rev-vdW-DF2 predicts that the CH₂CHCHCH₂ + O → CH₂CHCCH₂ + OH reaction with all species adsorbed on Ru(101̄5) (remark: not checked against measurements) has a reaction energy for separately adsorbed reactants and products of 0.66 eV.

r²SCAN+rVV10//rev-vdW-DF2 gives breakdown of Mo(CH₂CHCHCH₂)(CH₂CHCCH₂) already adsorbed on molybdenum (110) into Mo(CH₂CHCHCH₂)* and CH₂CHCCH₂* (remark: this method puts whole depositions too far uphill) a reaction energy for separately adsorbed reactants and products of -0.39 eV.

rev-vdW-DF2 predicts that the elementary step COOH* + * → CO* + OH* on Al-terminated Al₃Ta(110) (remark: not checked against measurements) has a reaction energy for separately adsorbed reactants and products of -0.86 eV.

rev-vdW-DF2 predicts that the reaction SiHF* → SiF* + H* on Si-terminated NiSi2(111) (remark: not checked against measurements) has a reaction energy for separately adsorbed reactants and products of 0.08 eV.

rev-vdW-DF2 predicts that the surface reaction SiH₂Cl* → SiH₂* + Cl* on the Ni-terminated δ-Ni₂Si(100) surface (axes b < a < c) (remark: not checked against measurements) has a reaction energy for separately adsorbed reactants and products of 0.19 eV.

HSE06-D3(BJ)//r²SCAN+rVV10 with a ωB97M-V cluster correction gives the etch step (*N)3Si(NH2) + HF(g) + H2O(g) → (*N)2SiF(NH2) + *NH + H2O(g) (HF breaking the Si-N back bond, with H2O as the proton's relay) on a-Si₃N₄ surface at coverages of 4.3 nm⁻² for NH₂ and 4.3 nm⁻² for NH (Si site with initial Si-N bond lengths of 1.72, 1.75, 1.77 and 1.77 Å, cleavage of the 1.77 Å bond, 1.16 nm² surface cell) (remark: not checked against measurements; its edge-sharing tetrahedra may be unusually reactive; one patch of a glass that a learned potential made; one site of one small amorphous model; the surface is metastable, as it has a lower form) a relative energy of the separated products (separated reactants = 0) of -1.15 eV, an adsorbed product complex energy with respect to the isolated reactants of -1.56 eV and an E_des of the gaseous product of 0.41 eV.

rev-vdW-DF2 predicts that the reaction SiCH3* + H* → CH4* + Si* on Si-terminated TaSi2(10-12) (remark: not checked against measurements) has a reaction energy for separately adsorbed reactants and products of 0.45 eV.

rev-vdW-DF2 predicts that the reaction AlHCl2* → AlHCl* + Cl* on Al/Ni-terminated NiAl(110) (remark: this method puts whole depositions too far uphill) has a reaction energy for separately adsorbed reactants and products of 0.46 eV.

r²SCAN on r²SCAN+rVV10 geometries predicts that the reaction Al-O + HF → Al-F + H-O of one molecule with one Al-O bond in amorphous phase of Al₂SiO₅ (lowest among the bonds of this kind examined) (remark: the same calculation in r2SCAN+rVV10 missed its lab check on reaction energies; a learned potential made the glass; the search is unsure in glasses with a metal; the attacked bond doesn't fully break) has a reaction energy ΔE referenced to the isolated molecule and the bare glass, negative if favorable of -1.98 eV.

optB88-vdW//rev-vdW-DF2 predicts that the reaction IrO(hfac)* → Ir(hfac)* + O* on Ir(211) (hfac: hexafluoroacetylacetonate) (remark: this method puts whole depositions too far uphill) has a reaction energy for separately adsorbed reactants and products of -0.58 eV.

r²SCAN+rVV10//rev-vdW-DF2 predicts that the splitting of an adsorbed N₂H₄ molecule into 2 NH₂ adspecies on W(110) (remark: not checked against measurements) has a reaction energy for separately adsorbed reactants and products of -2.91 eV.

RPBE//r²SCAN+rVV10 gives the etch step *PtF3 + *F → PtF4(g) (the Pt is an adatom, and takes F from the terrace) on Pt(111) bearing 3.7 terrace F per nm² (simulation cell with a 1.07 nm² cross-section parallel to the surface) (remark: not checked against measurements; its electronic state is in doubt; the open-shell product is less sure) an energy change of reaction through to fully separated products of 0.58 eV, an energy to desorb the gaseous product of 0.58 eV and an energy to desorb the gaseous product from its lowest-energy adsorbed form found of 0.78 eV.